Calculated properties

Calculations on TaCo3 [P3m1] (at 5 GPa) with MACE-MPA-0 (machine-learned potential) yield an enthalpy relative to the R$\bar{3}$m phase of 76.94 meV per atom.